Simulation summary

According to DFT (r2SCAN), SrBiAgSe3 in Cmcm has a density of 6.682 g/cm³, a mean distance to the nearest neighbour of 2.792 Å, a lattice constant a of 4.259 Å, a lattice constant b of 13.80 Å, a lattice constant c of 10.85 Å and a mean distance from the Bi site to its 6 nearest neighbours of 2.988 Å.
According to DFT-PBEsol, MgZnGeSeS3 in P1 has a density of 3.640 g/cm³, a mean distance to the nearest neighbour of 2.301 Å, a lattice constant a of 5.386 Å, a lattice constant b of 5.491 Å, a lattice constant c of 6.422 Å and a mean distance from S to its 3 nearest neighbours of 2.345 Å.
At the DFT (r2SCAN) level, Nb6Pt3Cu2Ni in C2/m shows a density of 11.93 g/cm³, a mean distance to the nearest neighbour of 2.753 Å, a lattice constant a of 9.785 Å, a lattice constant b of 5.521 Å, a lattice constant c of 6.848 Å and a β of the conventional cell of 91.78 °.
According to DFT (r2SCAN), LuRhF6 in R-3 (remark: doubtful: two programs disagree under PBEsol) has a density of 5.706 g/cm³, a lattice constant a of 5.235 Å and a lattice constant c of 14.41 Å.
According to DFT (r2SCAN), CuSiSbS in R3m has a density of 4.658 g/cm³, a mean distance to the nearest neighbour of 2.293 Å, a lattice constant a of 3.961 Å, a lattice constant c of 19.32 Å and a mean distance from the Sb site to its 4 nearest neighbours of 2.584 Å.
According to DFT (r2SCAN), Zr3WN4 in Pmm2 has a density of 9.320 g/cm³, a mean distance to the nearest neighbour of 2.225 Å, a lattice constant a of 3.073 Å, a lattice constant b of 5.584 Å, a lattice constant c of 5.331 Å and a mean distance from the W site to its 6 nearest neighbours of 2.194 Å.
At the DFT (r2SCAN) level, Ba4PbTeSe4 in I4/m shows a density of 5.444 g/cm³, a mean distance to the nearest neighbour of 3.258 Å, a lattice constant a of 10.53 Å, a lattice constant c of 6.609 Å and a mean distance from the Ba site to its 6 nearest neighbours of 3.333 Å.
According to DFT (r2SCAN), Li5CuO2Te in P4/mmm has a density of 3.291 g/cm³, a mean distance to the nearest neighbour of 2.059 Å, a lattice constant a of 4.034 Å, a lattice constant c of 7.996 Å and a mean distance from the Li site to its 2 nearest neighbours of 2.065 Å.
At the DFT-PBEsol level, Ti3VC2 in R-3m shows a density of 4.942 g/cm³, a mean distance to the nearest neighbour of 2.038 Å, a lattice constant a of 6.025 Å, a lattice constant c of 14.02 Å and a mean distance from the V site to its 3 nearest neighbours of 1.997 Å.
At the DFT (r2SCAN) level, W4CuGa in I422 shows a density of 16.23 g/cm³, a lattice constant a of 6.001 Å, a lattice constant c of 4.936 Å and a mean distance from the W site to its 15 nearest neighbours of 2.938 Å.
According to DFT (r2SCAN), Al4NPSbAs in I-4 has a density of 3.720 g/cm³, a mean distance to the nearest neighbour of 2.153 Å, a lattice constant a of 5.453 Å, a lattice constant c of 10.50 Å and a mean distance from the Al site to its first shell of neighbours of 1.951 Å.
According to DFT (r2SCAN), KRbRuSe2Cl4 in I-4m2 has a density of 3.633 g/cm³, a mean distance to the nearest neighbour of 2.604 Å, a lattice constant a of 7.534 Å, a lattice constant c of 8.460 Å and a mean distance from the Se site to its first shell of neighbours of 2.286 Å.